{"compound": "bare InP(110)", "system": "surface In atom (bonded to 3 P, and to Cl of the adsorbate; 0.4 Å below the adsorbate-free surface's top heavy atom; one of 2 alike) beside intact adsorbed HfCl4, coverage 0.68 per nm²", "method": "r2SCAN ΔSCF on r2SCAN+rVV10 geometries", "remark": "its lab check passed, but had no case like this", "In 3d5/2 BE shift from the substrate signal [eV]": 0.07, "In 3d5/2 core-level shift excluding final-state screening, relative to the same line of the substrate [eV]": -0.15, "relaxation contribution to the In 3d5/2 chemical shift with respect to the substrate peak [eV]": 0.22}
{"compound": "Ni2Al3", "space_group": "P-3m1", "system": "Ti on Ni's site", "method": "RPBE", "remark": "not checked against measurements", "formation energy relative to the most stable Ti site in the extreme Ni-rich limit, where a native defect has zero formation energy [eV]": 2.15, "formation energy relative to the most stable Ti site in the extreme Al-rich limit, where a native defect has zero formation energy [eV]": 1.25, "ΔEf relative to the most stable Ti site (midpoint chemical potentials) [eV]": 1.70}
{"compound": "amorphous SiO2 surface bearing 4.1 OH groups per nm²", "system": "reaction O-H* + Ti(NMe2)4 → O-Ti(NMe2)3* + HNMe2 (Ti(NMe2)4 = tetrakis(dimethylamido)titanium) at a full inhibitor layer of bis(dimethylamino)dimethylsilane (bound by SiMe2(NMe2)2 + H* → SiC4H12N* + C2H7N; 2.1 per nm²), A = 1.45 nm² per cell", "method": "optB88-vdW//r2SCAN+rVV10", "remark": "not checked against measurements; one patch of a glass that a learned potential made; the slab has a lower form", "ΔE_rxn (separated reactants → adsorbed products) [eV]": -0.80, "net reaction energy with reactants and products at infinite separation [eV]": -0.76}
{"compound": "orthorhombic antipolar Hf0.5Zr0.5O2 (space group No. 61, Pbca) containing gallium on 6.25% of its cation sites and charge-balancing oxygen vacancies on 1.56% of its O sites", "system": "lattice-matched to the polar phase's (001) plane under +1% biaxial strain, own minimum-energy orientation, cation disorder from a single Hf15Zr15Ga2O63 SQS", "method": "HSE06 on r2SCAN+rVV10 geometries", "remark": "not checked against measurements", "ΔE vs. polar Pca21 film [meV per formula unit]": 6.5}
{"compound": "rearranged form of bare β-Si3N4(0001), after replacing 2 N by 3 O at 1.3 places per nm²", "system": "surface area of 1.50 nm² per cell", "method": "HSE06//r2SCAN+rVV10", "remark": "a rebuilt layer, which a real surface needn't reach", "valence band edge of the top half of the slab, referenced to the vacuum level [eV]": -7.16, "lowest unoccupied state in the upper half of the slab, referenced to the vacuum level [eV]": -2.99}
{"compound": "the gas-phase dissociative electron attachment e⁻ + FeH(CO) → FeH⁻ + CO", "method": "r2SCAN-D4//ωB97X-D3(BJ)", "remark": "not checked against measurements", "thermodynamic threshold (T = 0 K) [eV]": 1.05}
{"compound": "zinc-blende indium monoarsenide", "space_group": "No. 216", "system": "phosphorus on the indium site (P_In), q = +2, n_def = 1 × 10²⁰ cm⁻³, no scattering by free carriers", "method": "r2SCAN + T-matrix and Boltzmann transport", "remark": "this method missed its lab check on dopants that give free carriers; the defect's scattering is probably a little low; the host's gap nearly or wholly closes in this functional", "phonon thermal conductivity at 200 K [W/(m K)]": 23.5, "phonon thermal conductivity at 400 K [W/(m K)]": 12.3, "phonon thermal conductivity at 600 K [W/(m K)]": 8.04}
{"compound": "diamond cubic elemental silicon", "system": "substitutional iridium (Ir_Si), q = +1, n_def = 1 × 10²⁰ cm⁻³, no scattering by free carriers", "method": "HSE06 (partly with r2SCAN force constants) + T-matrix and Boltzmann transport", "remark": "the same calculation in r2SCAN missed its lab check on dopants that give free carriers; from a small supercell, whose images affect the defect strongly", "mean phonon-defect scattering rate τ⁻¹ at a frequency of 1 THz [ns⁻¹]": 1.3, "mean phonon-defect scattering rate τ⁻¹ at a frequency of 1.5 THz [ns⁻¹]": 13, "mean phonon-defect scattering rate τ⁻¹ at a frequency of 2 THz [ns⁻¹]": 230, "mean phonon-defect scattering rate τ⁻¹ at a frequency of 3 THz [ns⁻¹]": 95, "mean phonon-defect scattering rate τ⁻¹ at a frequency of 4 THz [ns⁻¹]": 82, "mean phonon-defect scattering rate τ⁻¹ at a frequency of 6 THz [ns⁻¹]": 92}
{"compound": "surface reaction CHCHCHCHC_ads → CHCHCHC_ads + CH_ads over Ru(0001)", "method": "rev-vdW-DF2", "remark": "not checked against measurements", "reaction energy E_rxn, non-interacting separate adsorbates [eV]": -0.15}
{"compound": "gas-phase dissociation MeCN → CMe + N", "system": "parent molecule: acetonitrile", "method": "B2GP-PLYP-D3(BJ)//ωB97X-D3(BJ)", "remark": "not checked against measurements", "BDE(0 K) [eV]": 9.23}
{"compound": "near-interfacial H_i defect in an a-ZrO2/a-Al2O3 stack", "system": "z = 0.6 Å into a-Al2O3 (z = 0 at interface 1), nearest bonded atoms 1 O at q = +1 and 2 Zr at q = -1, εF = ε_VBM of a-ZrO2, μ set by molecular H2", "method": "HSE06", "remark": "one site in one model; not checked against measurements", "E_form(q = +1) [eV]": -2.89, "E_form(q = 0) [eV]": 2.49, "E_form(q = -1) [eV]": 4.63}
{"compound": "transfer of one chlorine atom from Si2Cl6* to the surface, leaving SiCl2SiCl3*, on Ni/Si-terminated NiSi(111) with Si preadsorbed at an areal density of 2.6 nm⁻²", "system": "in-plane cell area 1.16 nm²", "method": "r2SCAN+rVV10//rev-vdW-DF2", "remark": "not checked against measurements", "reaction energy E_rxn, non-interacting separate adsorbates [eV]": -1.03}
{"compound": "reaction ReO(NH2)(g) + e⁻ → ReO(g) + NH2⁻(g)", "method": "PBE0-D3(BJ)//ωB97X-D3(BJ)", "remark": "not checked against measurements; a ground state's spin is unsure; lacks the spin-orbit correction", "thermodynamic threshold (T = 0 K) [eV]": 3.71}
{"compound": "amorphous 4:1:1 indium-gallium-zinc oxide", "system": "In atom (bonded to 5 O at 2.04 to 2.24 Å), melt-quench model no. 3, without defects", "method": "HSE06 on r2SCAN geometries", "remark": "such values missed their lab check, which had only other elements; a learned potential made the glass", "¹¹⁵In quadrupolar coupling constant C_Q [MHz]": 234}
{"compound": "fragmentation of adsorbed SiH2N(CH3)2 into N(CH3)2 and SiH2 adspecies on Si-terminated TaSi2(10-12)", "method": "r2SCAN+rVV10//rev-vdW-DF2", "remark": "the same calculation in rev-vdW-DF2 missed its lab check; the barrier may be too low, as DFT didn't follow the whole path", "Ea from the adsorbed reactant [eV]": 0.58}
{"compound": "gas-phase reaction GaCl3(OMe2) → GaCl3 + Me2O", "method": "PBE0-D3(BJ)", "remark": "this method missed its lab check", "bond dissociation enthalpy (BDE) at 298 K [kJ mol⁻¹]": 95.7, "reaction entropy change at 298 K, 1 bar [J/(mol K)]": 151}
{"compound": "perovskite SrTiO3 with 7 Ti replaced by Sn in a supercell of 8 formula units", "system": "one SQS realization, zero-stress geometry, s.g. P-1", "method": "PBEsol", "remark": "not checked against measurements", "frequency of the lowest optical mode at Γ in the 40-atom cell without LO-TO splitting [cm^-1]": 74, "ω_max(Γ) (optical modes, 40-atom cell, no LO-TO splitting) [cm^-1]": 730}
{"compound": "otherwise hydrogen-terminated Ge(110) surface", "system": "band of the bend of GeH bonded to three Ge (2 modes per cell) at the reacting site before the step SiH2Cl2(g) → SiHCl2* + H* (at two bonded surface atoms (bare Ge and bare Ge)), in-plane cell area of 1.4 nm²", "method": "r2SCAN+rVV10", "min. harmonic freq. in the band [cm^-1]": 566, "highest harmonic frequency in the band [cm^-1]": 580}
{"compound": "LaF3(0001) facet", "system": "reaction La* + F* + HNMe2(g) → La(NMe2)* + HF(g) at a top La atom (originally bonded to 9 F), surface area of 1.33 nm² per cell", "method": "ωB97M-V//r2SCAN+rVV10", "remark": "not checked against measurements", "energy change on ligand uptake [eV]": 1.75}
{"compound": "a-InGaZnO4 at a low density of 5.24 g/cm³", "system": "Ga atom (bonded to 4 O at 1.83 to 1.89 Å), melt-quench model no. 2, without defects", "method": "LAK on r2SCAN geometries", "remark": "such values missed their lab check; a learned potential made the glass", "⁷¹Ga C_Q [MHz]": 11.5}
{"compound": "Ru atom occupying an Ta site in amorphous Ta50N32O18", "system": "averaged over the different sites", "method": "r2SCAN", "remark": "not checked against measurements; a learned potential made the glass; the electronic state varies in some hops; sites were chosen for an easy hop of the host's atom", "vacancy-mediated migration barrier into an adjacent Ta vacancy [eV]": 1.80}
{"compound": "reaction Ir(Me-amd)(CO)2* + H* → Ir(CO)2* + HMe-amd* on Ir(111)", "system": "HMe-amd: N,N'-dimethylacetamidine, Me-amd: N,N'-dimethylacetamidinate", "method": "r2SCAN+rVV10//rev-vdW-DF2", "remark": "the same calculation in rev-vdW-DF2 missed its lab check; DFT didn't follow the whole path", "activation barrier from reactants adsorbed at infinite separation [eV]": 1.11}
{"compound": "copper", "space_group": "No. 225", "system": "interstitial C-C pair, 108-atom host supercell", "method": "RPBE on rescaled r2SCAN geometries", "remark": "not checked against measurements; may not be converged with the k-mesh; only an order of magnitude, with no vibrational entropy", "common logarithm of the equilibrium pair formation constant at 100 °C (pairs over the product of unbound solutes, each normalised per host atom, at infinite dilution)": 2.3, "common logarithm of the equilibrium pair formation constant at 400 °C (pairs over the product of unbound solutes, each normalised per host atom, at infinite dilution)": 1.7}
{"compound": "wurtzite beryllium monoxide", "system": "indium on the beryllium site (In_Be)", "method": "DD-RSH-CAM", "remark": "a charge may not be stable; an unsure finite-size correction; the host's gap may be too wide; this method missed its lab check", "charge-state transition level (3-/5-) referenced to the VBM [eV]": 11.46, "charge-state transition level (3-/5-) under the CBM [eV]": 0.21}
{"compound": "W (110), bare", "system": "reaction HfCp(NMe2)3 → C11H22HfN3* + H* (by C-H scission; HfCp(NMe2)3 = (cyclopentadienyl)tris(dimethylamido)hafnium) at a full inhibitor layer of trimethoxy(propyl)silane (bound by Si(nPr)(OMe)3 → SiC5H13O2* + CH2O* + ½ H2; 2.0 per nm²), less one molecule per cell,, A = 1.48 nm² per cell", "method": "optB88-vdW//r2SCAN+rVV10", "remark": "not checked against measurements; the reference layer relaxed to a lower form", "transition-state energy relative to the separated reactants [eV]": -1.02, "ETS − EIS, with the adsorbed state as initial state (IS) [eV]": 0.63, "TS energy on the inhibited surface relative to that on the uninhibited surface, each at its best site [eV]": 1.50, "ΔE_rxn (separated reactants → adsorbed products) [eV]": -2.09}
{"compound": "gas-phase dissociation Hf(OMe)4(CO) → Hf(OMe)3(CO) + OCH3", "method": "PBE0-D3(BJ)//ωB97X-D3(BJ)", "remark": "not checked against measurements", "BDE(0 K) [eV]": 4.09}
{"compound": "adsorbed SiH on the (211) surface of rhodium", "system": "in-plane cell area 1.07 nm²", "method": "rev-vdW-DF2", "remark": "lies above a mixture of thinner and denser layers in rev-vdW-DF2", "average formation energy per adsorbate at a coverage of 13.1 nm⁻², relative to gas-phase SiH4 and H2 [eV]": -1.62}
{"compound": "solid Zr(C7H7)(C5H4Me) (C7H7 has SMILES C1=CC=C[CH-]C=C1)", "system": "molecular crystal, space group P21/c, Z = 4 in the primitive cell", "method": "PBE0-D4//rev-vdW-DF2", "remark": "the same calculation in rev-vdW-DF2 missed its lab check on differences between like compounds", "E_sub (no ZPE or thermal corrections) [kJ mol⁻¹]": 91.2, "subl. enthalpy (298 K) [kJ mol⁻¹]": 85.5, "van der Waals (D4) contribution to the static-lattice sublimation energy [kJ mol⁻¹]": 91.4}
{"compound": "gaseous Ir(CO)⁺", "system": "triplet, cation of: carbonyliridium", "method": "PBE0-D3(BJ)//ωB97X-D3(BJ)", "remark": "the singlet is spin-contaminated, so the true gap is probably about twice this", "ΔE_elec(singlet − triplet) [eV]": 0.22}
{"compound": "benzotriazole adsorbed on amorphous Al2O3 with 7.2 OH per nm²", "system": "molecular adsorption, coverage 0.90 nm⁻²", "method": "r2SCAN+rVV10", "remark": "one small patch, and a learned potential made the glass; the surface is metastable, as it has a lower form", "energy cost of deforming the surface to its adsorbed geometry [eV]": 0.81, "adsorbate distortion energy [eV]": 0.23, "interaction energy (E_int) of the distorted fragments, adsorbate and surface [eV]": -2.57, "adsorption energy contribution from nonlocal vdW correlation [eV]": -0.40}
{"compound": "fluorine transfer from adsorbed SiF3N(CH3)2 to the Si-terminated (10-11) surface of hexagonal MoSi2 to form adsorbed SiF2N(CH3)2", "method": "rev-vdW-DF2", "r(Si···F) of the scissile bond in the transition structure [Å]": 1.96, "absolute value of the transition-state imaginary frequency, frozen slab [cm^-1]": 150, "net QTAIM charge on the adsorbate in the transition state [e]": -0.91, "zero-point energy contribution to the forward activation barrier [eV]": -0.01}
{"compound": "gaseous Ru(EtCp)(CO)", "system": "name: carbonyl(ethylcyclopentadienyl)ruthenium", "method": "ωB97X-D3(BJ)", "minimum Ru–C distance between central atom and ligand [Å]": 1.868, "maximum centre-to-ligand Ru–C distance [Å]": 2.255, "C-Ru-EtCp angle [degrees]": 128}